formula & symmetry & case & functional & remark & highest zone-center phonon frequency [cm⁻¹] \\
\hline
MgPb2Sn2Se5 & R3m & - & r2SCAN meta-GGA & without LO-TO splitting & 232 \\
rhombohedral BiCsF$_{6}$Rb$_{2}$ & R3, No. 146 & +1% biaxial strain parallel to (0001), zero out-of-plane strain & DFT (PBEsol) & without LO-TO splitting & 411 \\